Simulation summary

SrMn4S8 (R-3m) was studied in r2SCAN, where its Drude plasma energy ħΩ_p equals 1.89 eV, its rms band velocity at the Fermi level equals 2.64 ×10⁵ m/s, its ρ_0λ product equals 38.6 ×10⁻¹⁶ Ω m², its minimum plasma frequency equals 0.74 eV, its largest principal plasma frequency equals 2.25 eV and its ρλ along the most favorable axis equals 27.5 ×10⁻¹⁶ Ω m². GaPt2Ti (I4/mmm, tetragonal) was studied in r2SCAN, where its saturation magnetization equals 0.17 T and its DOS spin polarization at E_F equals 29 %. AlMn4Ta3 (P4/mmm, tetragonal) was studied in r2SCAN, where its (ρλ)_max (worst transport axis) equals 70.0 ×10⁻¹⁶ Ω m² and its transport spin polarization P_t equals 2 %. Within r2SCAN, MgRhAs (P-62m) is found to have a shear modulus of 41.7 GPa, a tensile modulus of 113 GPa, a transverse contraction ratio of 0.36, a mass per unit volume of 7.00 g/cc, a bulk modulus B of 132 GPa and a universal elastic anisotropy (A_U) of 1.8.